Computed values

When melt-quenched amorphous GeAsSbSe (atomic ratio Ge:As:Sb:Se = 28:26:15:31) is calculated with r²SCAN+rVV10 (remark: a learned potential made the glass), the density is 5.03 g/cm³.